## HfIr5Al4 in P4/mmm
PET-OMat-S (machine-learned potential) results
formation energy from the elements: -1.0 eV per atom

## Sc2HfIn in P4/mmm
GGA-PBEsol results
D(E) averaged from about 0.2 eV below to about 0.2 eV above EF: 0.946 states/eV per atom
mean carrier speed at the Fermi energy: 3.150 10⁵ m/s
isotropic shear modulus μ (Hill approximation): 47.08 GPa
Hill-averaged Young's modulus: 118.2 GPa
c11: 141.9 GPa
c12: 29.97 GPa